When the dissociation of adsorbed AlH2(N(CH3)2) into adsorbed AlH2 and adsorbed N(CH3)2 on Al-terminated NiAl(100) is calculated with RPBE//rev-vdW-DF2 (remark: this method puts whole depositions too far uphill), the surface reaction energy ΔE, each adsorbate in its own cell is -0.10 eV.
When the etch step *RuCl + *Cl → RuCl2(g) (the Ru is an adatom, and takes Cl from the terrace) on Ru(10-10) with a terrace Cl coverage of 1.1 nm⁻² (0.92 nm² cell) is calculated with RPBE//r²SCAN+rVV10 (remark: not checked against measurements; its electronic state is in doubt; r2SCAN+rVV10's magnetism here may be an artefact; the open-shell product is less sure), the reaction energy to the separated products is 4.67 eV, the desorption energy of the volatile product is 4.31 eV and the E_des of the product from its lowest-energy adsorbed state found is 4.61 eV.
When the reaction HfCp2Cl2* + Si* → HfCp2Cl* + SiCl* on Si-terminated HfSi(210) (axes b < c < a) is calculated with optB88-vdW//rev-vdW-DF2 (remark: this method puts whole depositions too far uphill), the surface reaction energy ΔE, each adsorbate in its own cell is 0.58 eV.
When N2O* → N2* + O* on Rh(111) with 2.5 Me-amd per nm² (1.57 nm² cell, Me-amd: N,N'-dimethylacetamidinate) is calculated with r²SCAN+rVV10//rev-vdW-DF2 (remark: not checked against measurements; the slab's lower magnetic state isn't used), the surface reaction energy ΔE, each adsorbate in its own cell is -2.50 eV.